transition-state theory on PBEsol with r²SCAN+rVV10's prefactor run on single Zr atom adsorbed at an A-type, square-microfaceted step of Ir(111) (remark: the same calculation in r2SCAN+rVV10 missed its lab check on barriers) finished: k_hop,down per path (T = 25 °C) = 0.013 s⁻¹, k_hop,down per path (T = 100 °C) = 9.8 s⁻¹, k_hop,down per path (T = 250 °C) = 18000 s⁻¹, k_hop,down per path (T = 400 °C) = 1.2e+06 s⁻¹
transition-state theory on RPBE with r²SCAN+rVV10's prefactor run on single Bi atom adsorbed at an A-type, square-microfaceted step of Os(0001) (remark: the same calculation in r2SCAN+rVV10 missed its lab check on barriers; only a scale, as the barrier is under 3 kT) finished: k_hop,down per path (T = 250 °C) = 1.1e+11 s⁻¹, k_hop,down per path (T = 400 °C) = 1.8e+11 s⁻¹
transition-state theory on PBEsol run on Cu monomer at a close-packed step on V(110) (remark: the same calculation in r2SCAN+rVV10 missed its lab check on barriers) finished: k_hop,down per path (T = 25 °C) = 0.23 s⁻¹, k_hop,down per path (T = 100 °C) = 91 s⁻¹, k_hop,down per path (T = 250 °C) = 86000 s⁻¹, k_hop,down per path (T = 400 °C) = 3.8e+06 s⁻¹